At the GGA-PBEsol level, Li1 Na3 Nb4 O12 (space group C2) (remark: doubtful: the cell and its end members may not have kept one structure) shows a ΔE_mix vs. C2/c LiNbO3 and C2/c NaNbO3 of -4.119 meV atom⁻¹.